First-principles data

Compound, Space group, Case, expt., Method, Remark, Result
CrSi2, I4/mmm, "(110) surface, 4.3 Å film", -, r2SCAN, doubtful, density of states within about 0.2 eV of the Fermi level 0.799 states/eV per atom
orthorhombic TiNbSi4(110) surface, F222, 8.3-Å-thick slab, -, SevenNet-l3i5 (machine-learned potential), -, surface energy 2.33 J/m2
trigonal GeSSe, P3m1, "2D form, N = 2 layers", -, r2SCAN+D3(BJ), doubtful, ionization energy 6.30 eV
rhombohedral Ga3Al2P2As3, R3m, "Ga_P× (next to 4 Al), 30 atoms per supercell, pure elements as reference", -, SevenNet-0 (machine-learned potential), -, formation energy 2.22 eV
orthorhombic AuCuAl4, Cmme, "Cd_Al (next to 11 Al and 4 Cu), dopant: Cd, 12.5%", -, PBEsol, -, density of states within about 0.4 eV of the Fermi level 0.385 states/eV per atom
hexagonal Mn3Ir(10-10) surface, P6_3/mmc, 13.4-Å-thick slab, -, PBEsol, doubtful, density of states within about 0.2 eV of the Fermi level 1.015 states/eV per atom
orthorhombic CoNiB2, Pmn2_1, -, -, PBEsol, -, volume 7.7 Å³/atom
rhombohedral GaInO3(0001) surface, R-3, 9.4-Å-thick slab, -, PBE, doubtful: it includes the strain energy of another functional's geometry, surface energy 1.08 J/m2
tetragonal Nb2WCrN2(110) surface, P4mm, 6.5-Å-thick slab, -, PBE, doubtful, mean distance to the nearest neighbour 2.066 Å; distance between the film's outermost nuclei 4.690 Å; shortest distance between two atoms 1.936 Å
trigonal ordered SnS0.5Se1.5, P3m1, "V_Se× (site 2 of 3), 24 atoms per supercell, pure elements as reference", -, PET-OMat-S+D3(BJ) (machine-learned potential), -, formation energy 1.41 eV
chalcopyrite ZnGeP2(110) surface, I-42d, 9.7-Å-thick slab, -, HSE06, -, ionization energy 5.80 eV
β-NiH(001) surface, -, 11.2-Å-thick slab, -, PBE, doubtful, density of states within about 0.2 eV of the Fermi level 0.491 states/eV per atom
trigonal VSi2, P3_112, "Zn_Si, substituted fraction x = 1/18", -, PBE, -, substitution energy 1.01 eV
TaTiCN, P4/mmm, "neutral C-on-N antisite, 32-atom cell, from the pure elements", -, AM05, doubtful: it includes the strain energy of another functional's geometry, formation energy 1.32 eV
rhombohedral InSbSeTe2, R3m, "2D form, 1 monolayer", -, rVV10+SOC, doubtful: it includes the strain energy of another functional's geometry, formation energy -0.13 eV/atom
monoclinic NaFeO2, C2/m, "V_Na×, supercell size: 32 atoms", -, PBEsol, -, mean outward shift of the defect site's first shell of neighbours 0.125 Å; largest shift of a host atom 0.219 Å
monoclinic In2GaAlAs4, Cm, -, -, PET-OMAD-S (machine-learned potential), -, formation energy -0.27 eV/atom
rhombohedral MoS2, -, "2D form, N = 2 layers", MoS2 (P63/mmc): electron affinity = 4 eV, HSE06@PBE, doubtful, electron affinity 3.85 eV
merenskyite (PdTe2), -, "(10-10) slab, 7.1-Å-thick slab", -, PBE, -, work function 4.80 eV
cubic SrHF, F-43m, -, -, r2SCAN+D4, -, highest zone-centre vibration of the computed cell 947.9 cm⁻¹; energy of mixing from SrF2 and SrH2 in the Fm-3m structure 11.74 meV/atom
Co2Ni, P-3m1, "(0001) surface, 12.0 Å film", -, PBEsol, -, density of states within about 0.2 eV of the Fermi level 1.194 states/eV per atom; spin polarisation near the Fermi level -73.64 %; largest spin moment on one atom 1.751 μB
InAlN2, Pmc21, "Ge substituting for In, under +0.8% of biaxial strain in the (001) plane (on the ordered crystal's own axes), 1 in 8", "Al0.5In0.5N (alloy, wurtzite, P63mc): optical gap = 2.56 eV (film, sputtered on sapphire, degenerate n-type 10^20-10^21 cm-3, Burstein-Moss shifted)", PBE, -, calculated widest gap near the Fermi level 1.204 eV; calculated gap between filled and empty levels 0.000 eV
hexagonal Mg4AsBr3Cl2, P-62m, -, -, LDA, -, bulk modulus 39 GPa
orthorhombic Al3InSb2As2, Pmm2, "V_Al× (site 3 of 3), 32 atoms per supercell, pure elements as reference", -, PET-OMat-S (machine-learned potential), -, formation energy 2.58 eV
wurtzite GaN, -, -, static permittivity = 9 (300 K), r2SCAN, -, static dielectric constant 9.9
monoclinic Pb3Se2Te(010) surface, C2/c, 6.6-Å-thick slab, -, PET-OMAD-S (machine-learned potential), -, surface energy 0.53 J/m2
monoclinic ordered Sn0.1Si0.9, Cm, "V_Si× (site 3 of 9), 30-atom cell, Sn-rich growth conditions", -, RPBE, doubtful: it includes the strain energy of another functional's geometry, formation energy 1.67 eV
IrCoCdSi, P4mm, "(110) surface, 6.0 Å film", -, PBEsol, -, work function 4.69 eV
SrPbTi2O6, Amm2, "neutral O interstitial, 30-atom cell", -, PBEsol, -, largest shift of a host atom 0.840 Å
Co3Ag3Sn2, Pmm2, -, -, PET-OMat-S (machine-learned potential), -, formation energy 0.24 eV/atom
rhombohedral Bi(10-11) surface, -, 11.3-Å-thick slab, "bulk Bi (R-3m): smallest direct gap = 0.01 eV (semimetal, gap at L point, approximate)", LDA, -, calculated band gap 0.00 eV
CsRb3Cl4, Im-3m, -, -, MACE-MPA-0 (machine-learned potential), -, formation energy -1.99 eV/atom